Within LAK on r2SCAN geometries, an O atom (bonded to 2 In and 1 Ga; 3.44 Å from the defect) at interstitial H (charge -1; as H on metal; nearest metals Ga at 1.6 Å, In at 2.1 Å, In at 2.7 Å, Zn at 3.3 Å and In at 3.4 Å) in amorphous InGaZnO4 (remark: such values missed their lab check; a learned potential made the glass; usually not the lowest form at this charge) is found to have a ¹⁷O C_Q of 4.69 MHz.